Calculated properties

crystal; system; theory; remark; result
amorphous indium gallium zinc oxide with an atomic ratio of In:Ga:Zn = 1:4:1; "Zn atom (bonded to 5 O; 3.09 Å from the defect) at an O vacancy (charge 0; the missing O was bonded to 2 Ga; nearest metals Ga at 1.7 Å, Ga at 1.7 Å, Zn at 2.7 Å, Ga at 2.9 Å and Zn at 3.1 Å)"; LAK on r²SCAN geometries; "such values missed their lab check; a learned potential made the glass; the sign means little, as η is near 1"; zinc-67 quadrupolar coupling C_Q -9.2 MHz
amorphous indium gallium zinc oxide with an atomic ratio of In:Ga:Zn = 2:3:1; "O atom (bonded to 1 In, 2 Ga and 1 Zn; 2.61 Å from the defect) at an O vacancy holding one H (charge +1; as H on metal; the missing O was bonded to 2 In, 1 Ga and 1 Zn; nearest metals Ga at 2.1 Å, In at 2.2 Å, Zn at 2.3 Å, In at 2.9 Å and Ga at 3.5 Å)"; r2SCAN; "such values missed their lab check; a learned potential made the glass"; "¹⁷O quadrupole coupling C_Q (eQV_zz/h) -2.67 MHz; quadrupole asymmetry parameter η 0.43"
vitreous GeSe2; reaction Ge-Se + HCl → Ge-Cl + H-Se of one molecule with one Ge-Se bond, for cleavage of one 2.5 Å bond selected for a low transition-state energy, where the attacked Ge has 3 Se neighbors and the departing Se has 2 Ge neighbors, with an Ge–Se–Ge angle of 93°; r²SCAN+rVV10; "barely checked against measurements; a learned potential made the glass; probably about 0.2 eV too low, to judge by coupled cluster on molecules"; "energy of the activated complex relative to the free gas and the bare glass 0.25 eV; barrier height from the molecule's lowest-energy configuration adjacent to the bond 0.67 eV"
amorphous indium gallium zinc oxide with an atomic ratio of In:Ga:Zn = 1:1:4; "O atom (bonded to 2 In and 2 Zn; 3.14 Å from the defect) at an O vacancy (charge 0; the missing O was bonded to 1 In and 3 Zn; nearest metals Zn at 1.5 Å, Zn at 1.6 Å, Zn at 1.6 Å, In at 2.4 Å and Zn at 3.6 Å)"; LAK on r²SCAN geometries; "such values missed their lab check; a learned potential made the glass"; ¹⁷O quadrupole coupling C_Q (eQV_zz/h) -1.29 MHz
amorphous indium gallium zinc oxide with an atomic ratio of In:Ga:Zn = 10:1:1; "In atom (bonded to 5 O; 3.65 Å from the defect) at an O vacancy with one H 3.3 Å away (charge -1; as H on metal; the missing O was bonded to 2 Ga and 1 Zn; the metals nearest to the vacant site are Ga at 1.6 Å, In at 2.0 Å, Ga at 2.2 Å, Zn at 3.3 Å and In at 3.7 Å)"; r2SCAN; "not checked against measurements; a learned potential made the glass; it may ionize in a larger cell; metals trap two of the electrons, and in HSE06 such forms are almost never as stable as charge +1; includes a lasting rearrangement of the glass; without the cell's charged background, about 0.2 eV higher per unit of positive charge; with the core hole its sign may differ"; "initial-state In 1s core-level shift (CLS) from the mean In binding energy in the defect-free film 0.40 eV; initial-state In 1s core-level shift (CLS) from the same atom's binding energy in the pristine structure 0.04 eV"
m-HfO2; (N_{O}–Sc_{Hf}) defect complex, charge +1, spin 1/2, on the O site with 3 Hf at a mean 2.08 Å, about C1 symmetry, nucleus: Sc with 6 O at 2.05 to 2.26 Å and 1 N at 2.13 Å, part of the defect, 2.13 Å from the atom with the most spin; DD-PBE0 on HSE06 geometries; transition-metal guests' couplings missed their lab check; "isotropic ⁴⁵Sc hyperfine coupling constant A_iso -5.52 MHz; anisotropic hyperfine constant b of ⁴⁵Sc (A∥ = a + 2b) 1.50 MHz"
gaseous (CF3)2C=CH2; name: hexafluoroisobutene; G0W0@ωB97X-D3(BJ)//ωB97X-D3(BJ); -; "electron binding energy of occupied level 7, numbered downward from the highest with degenerate levels taken together 16.5 eV; electron binding energy of occupied level 8, numbered downward from the highest with degenerate levels taken together 17.3 eV; electron binding energy of occupied level 9, numbered downward from the highest with degenerate levels taken together 17.3 eV; electron binding energy of occupied level 10, numbered downward from the highest with degenerate levels taken together 18.0 eV"
bare Si0.25Ge0.75(001)-2×1; gain peak (mostly the Si-H stretch of SiH bonded to two Ge and Si) in the infrared difference spectrum (after less before, reacting groups only, field normal to the surface, 20 cm-1 line width) of the step PH3(g) → PH2* + H* (at the two atoms of one dimer (bare Si and bare Si)), 2.5 nm² per periodic cell; r²SCAN+rVV10; the product may have lower forms; harmonic vibrational wavenumber ν̃ 2161 cm-1